Computed values

crystal	symmetry	system	method	remark	E_vac − E_VBM [eV]
HgZnTe2	I-42d	(110) surface, 8.9 Å film	DFT-PBEsol	-	5.05
ordered Rb₀.₂K₀.₈F	-	(110) film, roughly 11 Å in thickness, a {321} face of the cubic parent, outermost potassium substituted with thallium	SOGGA	-	6.08
Sc2AsSb	P4/mmm	(110) surface, 11.2 Å film	DFT-HSE06	-	4.56
yttrium orthoscandate (YScO₃)	Pnma	(001) surface, t_film = 5.4 Å	DFT-r2SCAN	-	6.01
Al4P3As	P3m1	(11-20) surface, 3.9 Å film	DFT (LDA)	-	6.07
burnt lime (CaO)	P6₃/mmc	(101̄1) surface, t_film = 8.3 Å	HISS	-	6.56
F₆GaY	Fm3̄m	(001) surface, t_film = 12.2 Å	r2SCAN+D3(BJ)-ATM	-	8.91
Ruddlesden-Popper Fe₂O₆Sr₃	-	(101) surface, t_film = 7.5 Å	DFT-r2SCAN	not the ground state	3.57